First-principles data

Compound & Space group & Method & Remark & Energy of mixing from Pt2Se3Te and Pt2S3Te in the Cm structure [meV/atom] \\
\hline
Pt$_4$SeS$_5$Te$_2$ & P1 & HSE06+D3(BJ) & doubtful: it includes the strain energy of another functional's geometry & 2.137 \\
Pt$_2$SeS$_2$Te & P1 & r²SCAN & doubtful: it includes the strain energy of another functional's geometry & 12.90 \\
Pt$_4$Se$_5$STe$_2$ & P1 & BEEF-vdW & doubtful: it includes the strain energy of another functional's geometry & 5.229 \\